Within TASK, interstitial O near the Al2O3/Ge(001) interface (0.1 Å into the amorphous Al2O3 from interface 2, the lower (001) face of Ge against Al2O3, bonded to 1 Al + 2 Ge at charge 0, bonded to 2 Ge at charge -2) (remark: one site in one model; shallow levels aren't counted; the defect moves or rebonds away from this site) is found to have a stable charge across the gap of Ge of 0.00 e.
a regular Ge-Ge bond near the interface of nitrided GeO2 on Ge(001) (1.1 Å into the Ge from interface 2, at a site bonded to 3 Ge + 1 N) was studied in HSE06 hybrid DFT (remark: one site in one model; shallow levels aren't counted), where its stable charge across the gap of Ge equals 0.00 e.
near-interfacial oxygen vacancy in the SiO2/Ge(001) system (1.7 Å into the amorphous SiO2 from interface 2, at a site bonded to 2 Si) was studied in r2SCAN meta-GGA (remark: one site in one model; shallow levels aren't counted), where its stable charge across the gap of Ge equals 0.00 e.